Computed values

crystal & space group & case & theory & remark & result \\
\hline
monoclinic HfO2 & P21/c & Y on Hf's site next to Zr on Hf's site, charge 0, spin 1/2, about C1 symmetry, nucleus: Y with 7 O at 2.16 to 2.37 Å, part of the defect, 2.37 Å from the atom with the most spin & DD-PBE0 on HSE06 geometries & the isotropic part lacks core polarization & isotropic ⁸⁹Y hyperfine coupling a 2.67 MHz; axial ⁸⁹Y hyperfine coupling b (A∥ = a + 2b) -0.14 MHz \\
GaMe3 adsorbed on α-quartz SiO2(0001) with 9.7 F per nm² & - & coverage 0.70 per nm², intact & HSE06-D3//r2SCAN+rVV10 & not checked against measurements & adsorption energy (negative if bound) -0.36 eV \\